When a B atom (in BCl2; bonded to 2 Cl, and to 3 Ru of the surface) of the adsorbed product of the step BCl3 → BCl2* + Cl* on clean Ru(0001) surface (coverage 0.99 per nm²) is calculated with r²SCAN ΔSCF on r²SCAN+rVV10 geometries (remark: its lab check passed, but had no case like this; the product may have lower forms), the B 1s BE (vs. EF, one-point calibration to experiment) is 190.09 eV.